DFT results

When Li3SbS3 (space group #148) (-1% equibiaxial strain in (0001)) is calculated with PBEsol (remark: doubtful), the electron band mass is 0.75 m0.
When AlB5N6 (space group #156) (-3.6% equibiaxial strain in (10-10)) is calculated with r²SCAN, the energy relative to the unstrained structure is 53.16 meV/atom and the mean in-plane normal stress in the tension-positive convention is -37.48 GPa.
We ran HSE06 on Cs4Pd2Te3Se (space group #36) (Cm atomic arrangement with 50% mixed pairs) and found that its mean atomic volume is 37.2 Å^3/atom.
We ran LDA on Na2CdSnSSe3 (space group #8) (remark: doubtful: it includes the strain energy of another functional's geometry) and found that its heat of formation is -0.69 eV atom⁻¹.
We ran PBEsol on KAlSe2 (space group #15) and found that its heat of formation is -1.10 eV atom⁻¹.
When PbBi2S4 (space group Cmcm) is calculated with PBEsol, the strong-absorption edge at α = 10 × 10⁴ cm⁻¹ is 1.558 eV, the reflectance (589 nm) is 52.36 %, the real refractive index (589 nm) is 5.609, the real refractive index (193 nm) is 1.036 and the extinction coefficient k at 193 nm is 1.656.
When GaSF (space group #38) is calculated with r2SCAN+D3(BJ), the heat of formation is -1.45 eV atom⁻¹.
We ran r²SCAN on Ti5Al2C3 MAX phase (uniaxially strained by +2% along [11-20]) and found that its near-Fermi-level density of states (DOS, window half-width ≈ 0.2 eV) is 0.318 states/eV per atom, its energy relative to the unstrained structure is 5.163 meV/atom and its tension-positive uniaxial stress is 6.222 GPa.
When In5GaAlN7 (space group R3m) is calculated with MS0 (remark: doubtful), the hole effective mass (harmonic mean over directions) is 0.659 m0.
We ran LDA on NaNCO (space group #160) and found that its electron band mass is 0.65 m0.
We ran MACE-MPA-0 (machine-learned potential) on GaAl3N2P2 (space group #156) (-0.75% equibiaxial strain in (11-20)) and found that its mean atomic volume is 15.4 Å^3/atom.
We ran HSE06 on MnFe2Al (space group #123) (lattice parameters set to MnFe2Ga values) and found that its near-Fermi-level density of states (DOS, window half-width ≈ 0.2 eV) is 0.448 states/eV per atom, its degree of spin polarisation around EF is -39.11 % and its largest local spin magnetic moment μ_spin is 3.910 μB.